Calculated properties

DFT (r2SCAN) predicts that BiGaO3 [Cm, #8] has a unit-cell parameter a of 5.256 Å, a b-axis length of 5.232 Å, a cell parameter along the c axis of 4.744 Å, a mass density of 8.328 g/cm³, an average nearest-neighbour interatomic distance of 1.952 Å and a conventional unit cell angle β of 92.82 degrees.

DFT (PBEsol) predicts that IrAg2CuAl4 [P3m1, #156] (uniaxial [11-20] strain of -1.6%) has a DOS within ~0.2 eV of E_F of 0.231 states/eV per atom, a strain energy E_s of 1.567 meV per atom and a uniaxial stress σ (positive in tension) of -2.037 GPa.

DFT (LDA) gives TaCuGa2 [P4/mmm, #123] (remark: without LO-TO splitting) a maximum zone-center phonon frequency (no LO-TO splitting) of 248 cm-1.

DFT (PBEsol) predicts that Pt2Si [I4/mmm] (+2% uniaxial strain along [001]) has a bulk resistivity × MFP, basal plane of 16.83 10⁻¹⁶ Ω m², a c-axis resistivity–mean free path product of 6.453 10⁻¹⁶ Ω m², a strain energy E_s of 3.437 meV per atom and a uniaxial stress σ (positive in tension) of 3.591 GPa.

DFT (r2SCAN) gives InGaAs2 [Cm, #8] an average bond length from In to its 4 closest atoms of 2.637 Å and an average bond length from Ga to its 4 closest atoms of 2.465 Å.

TASK gives ScSbSe3 [P21/m, #11] an electron band mass of 0.72 mₑ.

HSE12 predicts that TiAgCu4 [F-43m, #216] has an average volume per atom of 13 Å3/atom.

DFT (r2SCAN) gives δ′-Ti2N [I41/amd] (-3% biaxial strain in the (100) plane, other dimensions held) a minimum optical phonon frequency ω_min at the Γ point (imaginary modes negative) of 229.1 cm-1.

DFT (r2SCAN) predicts that Ba2PdAuP2 [P-6m2, #187] (at a pressure of 6 GPa) has a minimum optical phonon frequency ω_min at the Γ point (imaginary modes negative) of 71.99 cm-1.

mBEEF predicts that Ga2AlN3 [Imm2, #44] has an average volume per atom of 11 Å3/atom.

DFT (PBEsol) gives MgCd3SeS3 [R3m] a static dielectric constant ε_0 of 9.

DFT (r2SCAN) gives V2MoCr [F-43m, #216] (+3% biaxial strain in (001), no Poisson relaxation) an average nearest-neighbour interatomic distance of 2.635 Å, a shortest Cr nearest-neighbour distance of 2.635 Å and a d_max from Cr to its first coordination shell of 2.635 Å.